Simulation summary

AgF<sub>4</sub>Ru [P2<sub>1</sub>/c]
functional: LAK
energy of formation: -1.96 eV/atom